Calculations on the reaction Zr(CH3C(CH2)CH3)I3* → ZrI3* + CH3C(CH2)CH3* on Al-terminated D023-ZrAl3(110) with r2SCAN+rVV10//rev-vdW-DF2 (remark: the same calculation in rev-vdW-DF2 missed its lab check; only an estimate, as no saddle converged) yield a barrier height from the adsorbed reactant to the transition state of 1.07 eV. Calculations on the cleavage of CH₃NCCH* into CH₂NCCH* and H* on the Al/Cu-terminated (101) surface of θ-phase CuAl₂ with rev-vdW-DF2 (remark: this method missed its lab check) yield a barrier height from the adsorbed reactant to the transition state of 1.20 eV. Calculations on the dissociation of adsorbed RhH(CO)₄ into adsorbed Rh(CO)₄ and H on NH-precovered Rh(111) (6.0 NH per nm²) (in-plane cell area 1.01 nm²) with RPBE//rev-vdW-DF2 (remark: a bond is so stretched that an adsorbate may be little more than its pieces; the layer rearranges into a higher form than its reference, and a lower one may exist; an adsorbed state may be short-lived; it may split as it lands; the top lies below the separated reactants or products) yield a barrier height from the adsorbed reactant to the transition state of -0.03 eV. With optB88-vdW//rev-vdW-DF2, we obtain for splitting of BH₂OC(CH₃)(CHC(CH₃)(O))* on Mo(111) into co-product adsorbates acetylacetonate (acac*) and BH₂* (acac: acetylacetonate) (remark: the same calculation in rev-vdW-DF2 missed its lab check; a lower, chelated state may have been missed) a barrier height from the adsorbed reactant to the transition state of 0.24 eV. With RPBE//rev-vdW-DF2, we obtain for dissociation of adsorbed Al(CH₃)₂Cl into Al(CH₃)₂* and Cl* on Al-terminated Ni₂Al₃(101̄1) a barrier height from the adsorbed reactant to the transition state of 0.25 eV and an apparent activation barrier, referenced to the gas-phase reactant of -0.68 eV. With r2SCAN+rVV10//rev-vdW-DF2, we obtain for the decomposition of surface-bound CH₃CNCH(CH₂)CH₂ to surface-bound CH₂CH(CH₂)N and CH₃C on aluminum-terminated NiAl(100) (remark: the same calculation in rev-vdW-DF2 missed its lab check) a barrier height from the adsorbed reactant to the transition state of 0.67 eV. With optB88-vdW//rev-vdW-DF2, we obtain for the reaction H2* → 2 H* on Si-terminated IrSi(011) (axes b < a < c) precovered with 15.3 Si per nm² (1.57 nm² cell) (remark: the same calculation in rev-vdW-DF2 missed its lab check on clean surfaces' barriers; a stray imaginary mode, so a lower structure may lie near; the layer is metastable) a barrier height from the adsorbed reactant to the transition state of 0.60 eV. Calculations on the reaction Ru(dmpd)2* → Ru(CH3C(CH2)CHC(CH2)CH2)(dmpd)* + H* on Ru(10-15) precovered with 1.2 dmpd per nm² (1.69 nm² cell, dmpd: 2,4-dimethylpentadienyl) with RPBE//rev-vdW-DF2 (remark: an adsorbed state may be short-lived; the reactant is unbound in this method, so this means little) yield a barrier height from the adsorbed reactant to the transition state of 0.43 eV.